Calculated properties

According to r²SCAN+rVV10, the etch step (*O)3Si(OH) + SF4(g) → (*O)3SiF + SF3(OH)(g) (SF4 replacing OH) on α-cristobalite SiO2(101) with 4.9 single silanols per nm² (1.63 nm² cell) (remark: this method missed its lab check on barriers) has an energy barrier from the adsorbed state of 0.89 eV, a transition-state energy relative to the separated reactants of 0.39 eV, a transition-state energy relative to the adsorbed products of 0.90 eV and an overall activation energy with desorption included, taken as the largest climb from any state to a later one of 0.89 eV.